First-principles data

Formula	Case	Method	Remark	F–C bond length [Å]	Height relative to the topmost heavy atom of the surface before adsorption [Å]
Si(111):Cl with a single Cl on every topmost Si atom	F atom (in CF2; bonded to C; one of 2 alike) of reacted CF2 (turned into CClF2 (with Cl from the slab, on Si)), surface concentration Γ = 0.87 nm⁻²	r²SCAN+rVV10	other products may be lower	1.35	0.3